Computed values

Formula & Space group & System & Functional & Remark & Result \\
\hline
otherwise hydrogen-terminated silicon (001)-(2×1) with one tin atom just below the adsorption site & - & reaction SiHCl3(g) → SiHCl2* + Cl* (dissociative adsorption) at the two atoms of one dimer (bare Si and bare Si), 2.36 nm² cell & transition-state theory on r2SCAN+rVV10 & this method missed its lab check on barriers & log10 of the rate constant of crossing the barrier in s⁻¹ (from the adsorbed state, 800 °C) 10.9; log10 of the rate constant of crossing the barrier in s⁻¹ (from the adsorbed state, 1000 °C) 11.0 \\
Fe_2 cluster on the clean m-HfO$_{2}$(-111) surface & - & lowest flat-lying form & r2SCAN+rVV10 & - & shortest Fe-Fe distance within the cluster 2.28 Å; shortest distance to a surface O atom 2.02 Å; net Bader charge on the cluster 0.45 e; net Hirshfeld spin moment on the cluster 6.3 μB; adhesion energy against the free cluster frozen in this shape (positive if bound) 3.36 eV \\
pristine α-Al$_{2}$O$_{3}$(0001) & - & surface Al atom (bonded to 5 O; 1.6 Å below the adsorbate-free surface's top heavy atom) beside reacted WF6 (split into F4W (on Al and O) and 2 × F (on Al)), coverage 0.73 per nm² & HSE06 ΔSCF on r2SCAN+rVV10 geometries & its lab check passed, but had no case like this; other products may be lower & core-level Al 2p3/2 binding-energy shift (relative to the substrate's own line) 0.90 eV \\
monoclinic (P21/c) ZrO2 with In on 6.25% of the cation sites and Ta on 6.25% of the cation sites & - & stress-free, one quasi-random Zr28In2Ta2O64 cell & r2SCAN+rVV10 & not checked against measurements & calculated band gap (counting any defect levels) 4.0 eV \\
C2/m β-Ga$_{2}$O$_{3}$ with 5.56% S-for-O substitution (3.2×10²¹ dopants per cm³) & - & periodic array of neutral dopants, site beside 3 Ga (1 of them tetrahedral), at the undoped r2SCAN lattice, no spin-orbit coupling & TASK on r2SCAN geometries & not checked against measurements; the valence band edge is ill-defined & calculated mean energy of the second-lowest impurity band in the gap (above the valence band edge) 0.66 eV; calculated bottom of the second-lowest impurity band in the gap (above the valence band edge) 0.53 eV; calculated top of the second-lowest impurity band in the gap (above the valence band edge) 0.81 eV; filling of the second-lowest impurity band in the gap 100 %; share on S of the second-lowest impurity band in the gap 36 %; share on S's neighbors of the second-lowest impurity band in the gap 7 % \\
orthorhombic LuSi & Cmcm, #63 & C interstitial & PBEsol + defect scattering theory & not checked against measurements & residual resistivity in the dilute limit (averaged over directions) 39.6 μΩ cm per at.% \\
unimolecular decomposition of NiOF(g) to NiO(g) and F(g) & - & - & CCSD(T)//ωB97X-D3(BJ) & not checked against measurements; some of this molecule's thresholds have a large triples correction & bond dissociation energy at 0 K 4.57 eV \\
C + Tc system (two neutral atoms in free space) & - & lowest electronic state found, head-on collision, by centre-of-mass energy & scalar-relativistic LDA & not checked against measurements & distance of closest approach (at 1000 eV) 0.4006 Å; distance of closest approach (at 3000 eV) 0.2578 Å \\
amorphous InGaO_x (In/Ga = 1/1) & - & O atom (of a hydroxyl; neighbours Ga at 1.90 Å (which has 4 O), Ga at 1.90 Å (4 O); H at 1.002 Å; 1.0 Å from the defect) at an O vacancy holding two H (charge +2; as one H on metal and a hydroxyl; the missing O was bonded to 1 In and 2 Ga; nearest metals In at 2.0 Å, Ga at 2.2 Å, Ga at 2.2 Å, Ga at 3.2 Å and In at 3.3 Å) & LAK on r2SCAN geometries & such values missed their lab check; a learned potential made the glass; the structure isn't a minimum in HSE06 & quadrupole coupling C_Q of ¹⁷O 5.75 MHz; field-gradient asymmetry η 0.35 \\
Ru (0001), bare & - & tricarbonyl(trimethylenemethane)ruthenium adsorbed on a full inhibitor layer of ethanol (bound by EtOH → C2H5O* + ½ H2; 5.7 per nm²), 1.57 nm² cell, gas at 10 Pa & transition-state theory on rev-vdW-DF2//r2SCAN+rVV10 & not checked against measurements; it binds more strongly between the inhibitors; rates may be too high at low temperature; with estimated vibrations & log10 of the equilibrium fractional coverage by the intact molecule, ignoring reactions (250 °C) -10.9 \\
the reaction NH3* → NH2* + H* on Mo(110) precovered with 7.1 F per nm² & - & 1.12 nm² cell & r2SCAN+rVV10//rev-vdW-DF2 & the same calculation in rev-vdW-DF2 missed its lab check on clean surfaces' barriers; the barrier may be too high, as the path starts above the reactants' lowest state; the layer rearranges into a higher form than its reference, and a lower one may exist; any barrier to entering the layer is left out & energy of the transition state relative to the gas-phase reactant -0.27 eV \\
regular Si-Si bond with added 2 H near the interface of SiO2 on Si(001) (model 2) & - & 1.9 Å into the Si from interface 1 & TASK & one site in one model; one charge is only metastable; the defect moves or rebonds away from this site; the same calculation in HSE06 missed its lab check & transition level above valence band of Si (+2/0) -1.16 eV; transition level above valence band of Si (+1/0) -2.41 eV \\
β-ZrF$_{4}$(100) carrying one extra ZrF$_{4}$ formula unit & - & reaction Zr* + 4 F* + 2 pyridine(g) → ZrF4(py)2(g) (py = pyridine) at the added Zr atom (originally bonded to 6 F), 1.54 nm² cell & HSE06-D3(BJ)//r2SCAN+rVV10 & not checked against measurements & overall reaction energy per atom removed -0.38 eV \\
LuIr3B2 & P6/mmm & (11-20) top surface, current along [0001], single crystal with fully diffuse surfaces & RPBE + a Boltzmann size-effect model & not checked against measurements; its bulk resistivity comes from a calculation that missed its lab check; the phonons aren't converged; the lattice has imaginary phonons at 295 K in one or more functionals & square-wire resistivity at 295 K (5 nm wide) 35.9 μΩ cm; square-wire resistivity at 295 K (10 nm wide) 32.2 μΩ cm; square-wire resistivity at 295 K (20 nm wide) 30.4 μΩ cm \\
gas-phase reaction SiH2(NMe3) → SiH2 + NMe3 & - & - & PBE0-D3(BJ) & - & Si-N distance to the leaving ligand in the reactant 2.022 Å; total Wiberg-Mayer bond order to the leaving ligand 0.55; relaxed force constant of the bond that breaks 125 N/m; Bader charge on the leaving ligand in the reactant 0.02 e; electronic dissociation energy to unrelaxed fragments 166 kJ/mol \\
wurtzite Al$_{0.67}$Sc$_{0.33}$N alloyed with Be at 4.17% of the metal sites and O at 4.17% of the non-metal sites & - & stress-free, one quasi-random Al30Sc16Be2N46O2 cell & DFT-r2SCAN & - & longitudinal sound speed along c at open circuit 8.83 km/s \\